Computed values

| formula | symmetry | case | theory | MLIP transition-state energy for NH₃ dissociation on MLIP-relaxed structures [eV] | adsorption energy of intact NH₃ from a machine-learned potential, with geometries optimized by the same potential [eV] | co-adsorption energy of neighbouring NH₃ fragments from a machine-learning interatomic potential at its own optimised geometries [eV] |
|---|---|---|---|---|---|---|
| C14 Laves phase KNa₂(101̄0) | - | - | PET-MAD | 1.15 | -0.43 | -0.37 |
| CaCoSi(001) | P4/nmm | - | PET-MAD | 0.11 | -0.63 | -0.90 |
| LiSbSnTh(001) | P4/nmm | - | PET-MAD | 0.23 | -0.83 | -1.12 |
| Ca₂MgZn₂(001) | P4/mbm | - | PET-MAD | 0.18 | -0.66 | -1.74 |
| Na2CaMg | P4mm | (001) surface | PET-MAD | 0.92 | -0.41 | -1.09 |